{"formula": "YInSe3", "sg": "P3m1", "case": "Te substituting for Se (next to 1 In), 1 in 27", "xc": "r2SCAN+rVV10", "substitution energy [eV]": 0.86}
{"formula": "rock-salt ZnO", "sg": "Fm-3m", "case": "substitutional ruthenium on the zinc site, site fraction 1/27", "xc": "r2SCAN meta-GGA", "substitution energy [eV]": 3.04}
{"formula": "ordered In0.5Al0.5P", "sg": "Cm", "case": "substitutional germanium on the phosphorus site (site 1 of 6), site fraction 1/18", "xc": "HSE06 hybrid DFT", "remark": "doubtful", "substitution energy [eV]": 2.16}
{"formula": "Y2Cu3Zn4Al", "sg": "P-4m2", "case": "Pb substituting for Al, 1 in 4", "xc": "WC", "remark": "doubtful: it includes the strain energy of another functional's geometry", "substitution energy [eV]": 0.99}
{"formula": "MgZr2As2", "sg": "P4/mbm", "case": "Ti substituting for Zr, 1 in 12", "xc": "r2SCAN meta-GGA", "substitution energy [eV]": 0.57}
{"formula": "La5Y3S8", "sg": "R-3m", "case": "substitutional barium on the lanthanum site (site 1 of 3), site fraction 1/10", "xc": "HSE06 hybrid DFT", "substitution energy [eV]": 0.84}
{"formula": "CdIn4P4S", "sg": "R3m", "case": "Ge substituting for In (site 4 of 4), 1 in 16", "xc": "DFT (PBEsol)", "substitution energy [eV]": 1.03}
{"formula": "ThPbI6", "sg": "P-31c", "case": "S substituting for I, 1 in 24", "xc": "SevenNet-0 (machine-learned potential)", "substitution energy [eV]": 0.70}
{"formula": "W4MoO12", "sg": "I4/mmm", "case": "substitutional tantalum on the tungsten site, site fraction 1/8", "xc": "vdW-DF2", "remark": "doubtful: it includes the strain energy of another functional's geometry", "substitution energy [eV]": -2.71}
{"formula": "Ru4Ir", "sg": "R-3m", "case": "substitutional copper on the iridium site, site fraction 1/7", "xc": "DFT (PBEsol)", "substitution energy [eV]": 0.78}
{"formula": "Y6CoCu5", "sg": "C2/m", "case": "substitutional gold on the copper site (site 2 of 3), site fraction 1/10", "xc": "r2SCAN meta-GGA", "substitution energy [eV]": -1.31}
{"formula": "Ru3FeGa2", "sg": "P4/mmm", "case": "substitutional germanium on the gallium site, site fraction 1/8", "xc": "r2SCAN meta-GGA", "substitution energy [eV]": 0.07}